Calculated properties

Ti-doped Σ9 (114)[1-10] symmetric tilt grain boundary in bcc W, 1 solute atom per 0.85 nm² | r2SCAN meta-GGA (remark: not checked against measurements) | free surface segregation energy E_seg (bulk W substitutional reference, as-cleaved solute site, exothermic negative) -0.53 eV